{"formula": "GeAs₂Se₄", "sg": "R-3m", "xc": "HSE06 with spin-orbit coupling", "E_inv (HSE06, negative for inverted bands) [eV]": 0.52, "SOC-included electronic gap at the HSE06 level [eV]": 0.52, "topologically nontrivial band gap calculated with HSE06 [eV]": 0.00}
{"formula": "Ba₂In₇Ge", "sg": "P-4m2", "xc": "r2SCAN", "logarithmic average phonon frequency ω_log in r2SCAN [meV]": 6.1, "London magnetic penetration depth of the defect-free crystal from r2SCAN [nm]": 59, "ξ_clean (r²SCAN) [nm]": 4181, "electron–phonon coupling constant times mean square phonon energy in r2SCAN [meV²]": 39}
{"formula": "CuGe₂As₃", "sg": "Cc", "xc": "r²SCAN+rVV10", "ρ_calc [g/cc]": 5.53, "energy relative to competing phases [meV atom⁻¹]": -8, "cohesive energy Ec [eV atom⁻¹]": 3.63, "DOS at EF [per eV per atom]": 0.03}
{"formula": "Sb₈Se₃", "sg": "R-3m", "case": "gap: HSE06, wavelength: 248, period: 100, width: 30, height: 150", "xc": "Meep, on r²SCAN", "WGP ER (λ = 248 nm) [dB]": 17.1, "248 nm transmittance as a wire-grid polarizer [%]": 46}
{"formula": "Ga₅As₃Te₃", "sg": "Pc", "xc": "HSE06 with spin-orbit coupling", "conduction-band-edge spin splitting calculated with HSE06 [meV]": 2, "CBM k-linear spin-splitting strength (HSE06+SOC) [eV Å]": 0.339, "HSE06 Rashba fraction of the CBM spin texture [%]": 36, "uniaxial spin fraction at the CB edge (HSE06) [%]": 73, "overall single-axis fraction of the CBM spin texture (HSE06) [%]": 73, "valley splitting energy at the top of the valence band with the HSE06 hybrid functional [meV]": 0.000}
{"formula": "Ag₂MgSnSe₂S₂", "sg": "C2", "xc": "r²SCAN+rVV10", "ρ_calc [g/cc]": 4.80, "energy relative to competing phases [meV atom⁻¹]": 52, "cohesive energy Ec [eV atom⁻¹]": 3.50}
{"formula": "CdInPS", "sg": "R3m", "xc": "Boltzmann equation in r²SCAN", "relative coherence contribution to the lattice thermal conductivity at 300 K (BTE, r2SCAN) [%]": 0.37, "κph anisotropy ratio (max/min, 300 K, r2SCAN-BTE)": 1.08, "minimum over directions of the lattice thermal conductivity κl at 300 K from r2SCAN Boltzmann transport [W m⁻¹ K⁻¹]": 17.53, "mean fractional phonon linewidth at T = 300 K from r²SCAN Boltzmann transport calculations [%]": 0.62, "r²SCAN-calculated mean κph at 300 K [W m⁻¹ K⁻¹]": 18.42}
{"formula": "CaZrV₂O₈", "sg": "I-4m2", "xc": "r2SCAN", "shear modulus G [GPa]": 57, "E-modulus [GPa]": 151}
{"formula": "Li₂BeI₄", "sg": "I-42m", "case": "(213) face", "xc": "r²SCAN+rVV10", "surface energy γ [J/m^2]": 0.3}
{"formula": "MnAu₈", "sg": "I4/mmm", "xc": "r²SCAN+rVV10, for the best-conducting or the mean polarisation", "remark": "above a zero of ε1 at 5.93 eV that is too damped to count", "lowest plasmon excitation energy (polarization-averaged or polarized along the best-conducting direction) [eV]": 23.51}
{"formula": "MgNi₄O₈", "sg": "Imm2", "xc": "r²SCAN+U", "E_form [eV atom⁻¹]": -1.2}
{"formula": "AgCdAlTe₃", "sg": "I-42d", "xc": "r2SCAN", "shear modulus G [GPa]": 16, "E-modulus [GPa]": 43}